First-principles data

crystal  theory  density of states within about 0.2 eV of the Fermi energy [states/eV per atom]  Fermi-surface average of vF [10⁵ m/s]
hexagonal close-packed Nb  DFT-r2SCAN  1.267  5.287